PBE0-D3(BJ)//ωB97X-D3(BJ) run on gas-phase dissociative ionization e⁻ + GaH2(NMe2) → GaH2 + NMe2⁺ + 2 e⁻ (remark: not checked against measurements; a ground state's spin is unsure; the ion is taken intact, though it has a lower isomer) finished: minimum energy thermochemically required for the reaction at 0 K = 11.98 eV
PBEsol run on Mo self-diffusion along the Σ9 (114)[1-10] symmetric tilt grain boundary in bcc Mo (remark: the same calculation in r2SCAN missed its lab check) finished: activation enthalpy of diffusion in the [1-10] direction, including any defect formation enthalpy = 1.99 eV, activation enthalpy of diffusion in the [22-1] direction, including any defect formation enthalpy = 2.33 eV, activation energy difference relative to bulk diffusion, along the easiest direction = -2.23 eV
DD-r2SCAN run on alpha-Al2O3 (space group R-3c), interstitial O, net spin 2 μB at charge +2 and 1 μB at charge +1 (remark: the same atoms are lower as another defect; the spin is unsure; such values missed their lab check) finished: Franck–Condon relaxation energy in charge state +2 after a vertical transition from charge state +1 = 1.50 eV, electron–phonon coupling strength (Huang–Rhys factor) in charge state +2, from the geometry of charge state +1 = 27, accepting-mode phonon energy ħΩ for charge state +2, along the +2/+1 configuration coordinate = 48 meV, Franck–Condon relaxation energy in charge state +1 after a vertical transition from charge state +2 = 1.92 eV, electron–phonon coupling strength (Huang–Rhys factor) in charge state +1, from the geometry of charge state +2 = 31, accepting-mode phonon energy ħΩ for charge state +1, along the +2/+1 configuration coordinate = 55 meV
HSE06 + Boltzmann transport with a constant mean free path run on Cu2MgLa (space group P63/mmc), r2SCAN structure (remark: not checked against measurements) finished: three-axis average of the transverse orbital MR at a field-mean free path product of 100 T nm = 1.2 %, three-axis average of the transverse orbital MR at a field-mean free path product of 1000 T nm = 31 %, longitudinal orbital MR ratio [ρ(B) − ρ(0)]/ρ(0) at Bℓ = 100 T nm, three-axis mean = 0.51 %, longitudinal orbital MR ratio [ρ(B) − ρ(0)]/ρ(0) at Bℓ = 1000 T nm, three-axis mean = 12 %
HSE06 run on IGZO (space group P2/m), vacancy–vacancy complex (V(Zn)–V(Zn)), with its cations ordered, in its lowest form at each charge (remark: the pair may not be bound; an unsure charge correction; not checked against measurements) finished: ∂(ε(-1/-3) − E_VBM)/∂P = -3 meV/GPa, d[EC − ε(-1/-3)]/dP = 26 meV/GPa
CCSD(T)//ωB97X-D3(BJ) run on the gas-phase dissociative ionization e⁻ + SiCl3(OSiH3) → SiCl2(OSiH3)⁺ + Cl + 2 e⁻ (remark: not checked against measurements) finished: minimum energy thermochemically required for the reaction at 0 K = 12.08 eV
HSE06 run on diamond cubic Si (space group Fd-3m), Pt on Si's site next to interstitial O, charge -1, spin 1/2, about Cs symmetry, nucleus: Si with 1 Pt at 2.34 Å and 3 Si at 2.34 to 2.36 Å, 2.34 Å from the atom with the most spin, mean of 2 alike (remark: sensitive to the k-mesh; rough, as it's sensitive to the k-mesh; the isotropic part lacks core polarization) finished: isotropic part of the ²⁹Si hyperfine tensor = -102 MHz, A_dip(²⁹Si) (A∥ = A_iso + 2A_dip) = -16.4 MHz
r2SCAN on r2SCAN+rVV10 geometries run on (001)-oriented monoclinic HfO2 after surface hydroxylation (7.6 × 10¹⁴ OH/cm² in bridging sites), surface O atom (bonded to 3 Hf; 1.7 Å below the surface's top heavy atom; one of 4 alike) finished: initial-state Bader charge of O (no core hole) = -1.32 e, q_Bader(O) with the core hole (hole charge included) = -0.79 e
LAK on r2SCAN geometries run on amorphous indium gallium oxide with an atomic In:Ga ratio of 1:5, Ga atom (neighbours O at 1.83 and 1.85 Å; H at 1.58 Å; nearest metal In at 3.11 Å; 1.58 Å from the defect) at an O vacancy holding one H (charge 0; as H on metal; the missing O was bonded to 3 Ga; nearest metals Ga at 1.8 Å, Ga at 2.1 Å, Ga at 2.3 Å, Ga at 3.2 Å and Ga at 3.3 Å) (remark: a learned potential made the glass; it may ionize in a larger cell; this form is never the stable one in HSE06) finished: s-channel spin population in the atom's projector augmented-wave sphere = 0.039 electrons, p component of the local spin magnetization in the PAW sphere = 0.068 electrons, d-orbital spin population in the atom's PAW sphere = 0.011 electrons
ωB97M-V/SMD//B3LYP-D4 run on ethylenediamine-assisted Ge–Si hydrolysis step in the aqueous etching of SiGe (modeled by the GeH2(SiH3)-SiH3 cluster), 3 further explicit waters, etchant at 1 mol/L, direct path with no adduct (remark: this method missed its lab check; rough, as its top isn't a saddle; ωB97M-V's barriers for Ge and SiGe are far above those from measured etch rates) finished: gas-phase electronic contribution to the activation free energy at 25 °C = 144.7 kJ/mol, solvation part of ΔG_act (continuum model, T = 25 °C) = -58.9 kJ/mol, ZPE part of the Gibbs barrier (25 °C) = 4.7 kJ/mol, thermal correction to ΔH‡ at 25 °C (ZPE not included) = 1.2 kJ/mol, −TΔS‡ at 25 °C = 49.9 kJ/mol
r²SCAN run on gallium nitride (space group P63mc), wurtzite structure, under a constant hydrostatic pressure of 4 GPa, in tension along [2-1-10], other stresses relaxed, stress and strain counted from the hydrostatic state finished: true stress in tension at 1% strain = 2.97 GPa, true stress in tension at 2.5% strain = 7.26 GPa, true stress in tension at 5% strain = 14.0 GPa, true stress in tension at 7.5% strain = 19.9 GPa, true stress in tension at 10% strain = 25.1 GPa, true stress in tension at 12.5% strain = 29.5 GPa
r²SCAN run on amorphous In-Ga-Zn oxide (In:Ga:Zn = 2:2:1), H atom (of a hydroxyl; nearest O at 1.021 and 1.49 Å; its O has In at 2.20 Å (which has 5 O), In at 2.32 Å (4 O), In at 2.33 Å (6 O)) at interstitial H (charge -1; as a hydroxyl; nearest metals In at 2.5 Å, In at 2.7 Å, Ga at 2.8 Å, In at 2.8 Å and In at 2.9 Å) (remark: such values missed their lab check, which had only other elements; a learned potential made the glass; metals trap two of the electrons, and in HSE06 such forms are almost never as stable as charge +1) finished: ²H quadrupolar coupling constant (C_Q) = 0.149 MHz, quadrupolar asymmetry parameter ηQ = 0.10